{"formula": "SrGeO3", "sg": "C2/c", "case": "at 600 K", "xc": "r2SCAN", "lattice thermal conductivity (kL) [W/m-K]": 1.3, "κ_lat without phonon-isotope scattering [W/m-K]": 1.3, "phonon thermal conductivity κph in grains of size 100 nm [W/m-K]": 1.3, "lattice thermal diffusivity (D_lat) [mm²/s]": 0.52, "isochoric heat capacity per unit volume [MJ/(m³ K)]": 2.54, "Cv-weighted anharmonic phonon linewidth as % of frequency": 7.9}
{"formula": "S4 Y2 Zn1", "sg": "Pnma", "case": "temperature: 600 K", "xc": "r2SCAN", "lattice thermal conductivity (kL) [W/m-K]": 2.2, "κ_lat without phonon-isotope scattering [W/m-K]": 2.2, "phonon thermal conductivity κph in grains of size 100 nm [W/m-K]": 1.5, "lattice thermal diffusivity (D_lat) [mm²/s]": 1.3, "isochoric heat capacity per unit volume [MJ/(m³ K)]": 1.69, "Cv-weighted anharmonic phonon linewidth as % of frequency": 4.2}
{"formula": "La3MnFeS7", "sg": "P63", "case": "at 300 K", "xc": "r2SCAN", "κ_lat (a axis) [W/m-K]": 1.5, "lattice thermal conductivity κl in the b direction [W/m-K]": 1.5, "c-axis lattice thermal conductivity [W/m-K]": 2.0}
{"formula": "Al5 Au1 Te8", "sg": "P-42m", "case": "temperature: 300 K", "xc": "r2SCAN+rVV10", "κ_lat (a axis) [W/m-K]": 1.5, "lattice thermal conductivity κl in the b direction [W/m-K]": 1.5, "c-axis lattice thermal conductivity [W/m-K]": 0.45}
{"formula": "rocksaline MgMoN2", "case": "temperature: 600 K", "xc": "r2SCAN", "lattice thermal conductivity (kL) [W/m-K]": 25, "κ_lat without phonon-isotope scattering [W/m-K]": 27, "phonon thermal conductivity κph in grains of size 100 nm [W/m-K]": 18, "lattice thermal diffusivity (D_lat) [mm²/s]": 6.5, "isochoric heat capacity per unit volume [MJ/(m³ K)]": 3.85, "Cv-weighted anharmonic phonon linewidth as % of frequency": 1.0}
{"formula": "gamma-AlH3", "case": "temperature: 300 K", "xc": "r2SCAN", "κ_lat (a axis) [W/m-K]": 8.4, "lattice thermal conductivity κl in the b direction [W/m-K]": 12, "c-axis lattice thermal conductivity [W/m-K]": 24}
{"formula": "Chevrel-phase Mo3Se4", "case": "temperature: 600 K", "xc": "r2SCAN", "remark": "metallic, and in good metals electrons carry most of the heat; the lattice part leaves out scattering by electrons, so may be too high", "κ_lat (a axis) [W/m-K]": 1.8, "lattice thermal conductivity κl in the b direction [W/m-K]": 1.8, "c-axis lattice thermal conductivity [W/m-K]": 2.0}
{"formula": "Cr2 Mo1 O6 Si1", "sg": "P1", "case": "temperature: 300 K", "xc": "r2SCAN+U", "κ_lat (a axis) [W/m-K]": 11, "lattice thermal conductivity κl in the b direction [W/m-K]": 11, "c-axis lattice thermal conductivity [W/m-K]": 12}
{"formula": "Li1 Mn1 O4 P1", "sg": "Cmcm", "case": "temperature: 600 K", "xc": "r2SCAN+U", "lattice thermal conductivity (kL) [W/m-K]": 3.1, "κ_lat without phonon-isotope scattering [W/m-K]": 3.1, "phonon thermal conductivity κph in grains of size 100 nm [W/m-K]": 2.8, "lattice thermal diffusivity (D_lat) [mm²/s]": 0.90, "isochoric heat capacity per unit volume [MJ/(m³ K)]": 3.50, "Cv-weighted anharmonic phonon linewidth as % of frequency": 7.4}
{"formula": "As1 La1 O4", "sg": "I41/a", "case": "temperature: 300 K", "xc": "r2SCAN", "lattice thermal conductivity (kL) [W/m-K]": 6.3, "κ_lat without phonon-isotope scattering [W/m-K]": 6.3, "phonon thermal conductivity κph in grains of size 100 nm [W/m-K]": 4.5, "lattice thermal diffusivity (D_lat) [mm²/s]": 2.7, "isochoric heat capacity per unit volume [MJ/(m³ K)]": 2.33, "Cv-weighted anharmonic phonon linewidth as % of frequency": 1.3}
{"formula": "Cr1 La1 Se3", "sg": "Pnma", "case": "temperature: 300 K", "xc": "r2SCAN", "lattice thermal conductivity (kL) [W/m-K]": 3.1, "κ_lat without phonon-isotope scattering [W/m-K]": 3.2, "phonon thermal conductivity κph in grains of size 100 nm [W/m-K]": 2.4, "lattice thermal diffusivity (D_lat) [mm²/s]": 1.8, "isochoric heat capacity per unit volume [MJ/(m³ K)]": 1.73, "Cv-weighted anharmonic phonon linewidth as % of frequency": 0.97}
{"formula": "Ba1 Ca2 O1 Sb2 Sr1", "sg": "I4mm", "case": "temperature: 300 K", "xc": "r2SCAN+rVV10", "κ_lat (a axis) [W/m-K]": 5.0, "lattice thermal conductivity κl in the b direction [W/m-K]": 5.0, "c-axis lattice thermal conductivity [W/m-K]": 1.8}
{"formula": "Na1 Se2 Sm1", "sg": "R-3m", "case": "temperature: 300 K", "xc": "r2SCAN+rVV10", "lattice thermal conductivity (kL) [W/m-K]": 3.6, "κ_lat without phonon-isotope scattering [W/m-K]": 3.7, "phonon thermal conductivity κph in grains of size 100 nm [W/m-K]": 2.8, "lattice thermal diffusivity (D_lat) [mm²/s]": 2.3, "isochoric heat capacity per unit volume [MJ/(m³ K)]": 1.53, "Cv-weighted anharmonic phonon linewidth as % of frequency": 1.7}
{"formula": "Bi1 Ca2 N1 Zn1", "sg": "P4/mmm", "case": "temperature: 300 K", "xc": "r2SCAN", "remark": "metallic, and in good metals electrons carry most of the heat; the lattice part leaves out scattering by electrons, so may be too high", "lattice thermal conductivity (kL) [W/m-K]": 4.2, "κ_lat without phonon-isotope scattering [W/m-K]": 4.3, "phonon thermal conductivity κph in grains of size 100 nm [W/m-K]": 3.2, "lattice thermal diffusivity (D_lat) [mm²/s]": 2.3, "isochoric heat capacity per unit volume [MJ/(m³ K)]": 1.85, "Cv-weighted anharmonic phonon linewidth as % of frequency": 2.7}
{"formula": "Mg1 Nb1 O6 Ta1", "sg": "P21212", "case": "temperature: 600 K", "xc": "r2SCAN", "κ_lat (a axis) [W/m-K]": 3.9, "lattice thermal conductivity κl in the b direction [W/m-K]": 2.6, "c-axis lattice thermal conductivity [W/m-K]": 2.8}
{"formula": "Cu1 O8 W2 Zn1", "sg": "P1", "case": "temperature: 600 K", "xc": "r2SCAN", "lattice thermal conductivity (kL) [W/m-K]": 2.4, "κ_lat without phonon-isotope scattering [W/m-K]": 2.4, "phonon thermal conductivity κph in grains of size 100 nm [W/m-K]": 2.1, "lattice thermal diffusivity (D_lat) [mm²/s]": 0.70, "isochoric heat capacity per unit volume [MJ/(m³ K)]": 3.44, "Cv-weighted anharmonic phonon linewidth as % of frequency": 5.2}
{"formula": "In1 Mo1 O4", "sg": "C2/c", "case": "temperature: 600 K", "xc": "r2SCAN+U", "κ_lat (a axis) [W/m-K]": 3.4, "lattice thermal conductivity κl in the b direction [W/m-K]": 1.9, "c-axis lattice thermal conductivity [W/m-K]": 3.5}
{"formula": "Mn1 Sc2 Se4", "sg": "C2/m", "case": "temperature: 600 K", "xc": "r2SCAN", "κ_lat (a axis) [W/m-K]": 1.1, "lattice thermal conductivity κl in the b direction [W/m-K]": 1.9, "c-axis lattice thermal conductivity [W/m-K]": 1.4}
{"formula": "Ba2 N2 O12 Si6 Sr1", "sg": "P-3", "case": "temperature: 300 K", "xc": "r2SCAN", "lattice thermal conductivity (kL) [W/m-K]": 2.9, "κ_lat without phonon-isotope scattering [W/m-K]": 2.9, "phonon thermal conductivity κph in grains of size 100 nm [W/m-K]": 2.3, "lattice thermal diffusivity (D_lat) [mm²/s]": 1.4, "isochoric heat capacity per unit volume [MJ/(m³ K)]": 2.01, "Cv-weighted anharmonic phonon linewidth as % of frequency": 1.8}
{"formula": "Ge1 Ni1 O6 Te1", "sg": "P-31c", "case": "temperature: 600 K", "xc": "r2SCAN+U", "lattice thermal conductivity (kL) [W/m-K]": 6.6, "κ_lat without phonon-isotope scattering [W/m-K]": 6.6, "phonon thermal conductivity κph in grains of size 100 nm [W/m-K]": 4.9, "lattice thermal diffusivity (D_lat) [mm²/s]": 1.9, "isochoric heat capacity per unit volume [MJ/(m³ K)]": 3.54, "Cv-weighted anharmonic phonon linewidth as % of frequency": 2.4}
{"formula": "F8 Mo1 V2", "sg": "C2/m", "case": "temperature: 600 K", "xc": "r2SCAN+U", "lattice thermal conductivity (kL) [W/m-K]": 2.9, "κ_lat without phonon-isotope scattering [W/m-K]": 2.9, "phonon thermal conductivity κph in grains of size 100 nm [W/m-K]": 2.5, "lattice thermal diffusivity (D_lat) [mm²/s]": 0.93, "isochoric heat capacity per unit volume [MJ/(m³ K)]": 3.09, "Cv-weighted anharmonic phonon linewidth as % of frequency": 5.5}
{"formula": "Ba1 Cu1 In1 Se3", "sg": "Cmcm", "case": "temperature: 300 K", "xc": "r2SCAN+rVV10", "lattice thermal conductivity (kL) [W/m-K]": 1.2, "κ_lat without phonon-isotope scattering [W/m-K]": 1.2, "phonon thermal conductivity κph in grains of size 100 nm [W/m-K]": 0.97, "lattice thermal diffusivity (D_lat) [mm²/s]": 0.70, "isochoric heat capacity per unit volume [MJ/(m³ K)]": 1.64, "Cv-weighted anharmonic phonon linewidth as % of frequency": 5.1}
{"formula": "MoPO4", "sg": "Cmcm", "case": "at 600 K", "xc": "r2SCAN+U", "lattice thermal conductivity (kL) [W/m-K]": 12, "κ_lat without phonon-isotope scattering [W/m-K]": 12, "phonon thermal conductivity κph in grains of size 100 nm [W/m-K]": 7.2, "lattice thermal diffusivity (D_lat) [mm²/s]": 3.9, "isochoric heat capacity per unit volume [MJ/(m³ K)]": 3.02, "Cv-weighted anharmonic phonon linewidth as % of frequency": 2.2}
{"formula": "MnMoSe4", "sg": "P-6m2", "case": "at 600 K", "xc": "r2SCAN+rVV10", "lattice thermal conductivity (kL) [W/m-K]": 14, "κ_lat without phonon-isotope scattering [W/m-K]": 14, "phonon thermal conductivity κph in grains of size 100 nm [W/m-K]": 7.8, "lattice thermal diffusivity (D_lat) [mm²/s]": 6.9, "isochoric heat capacity per unit volume [MJ/(m³ K)]": 1.96, "Cv-weighted anharmonic phonon linewidth as % of frequency": 1.1}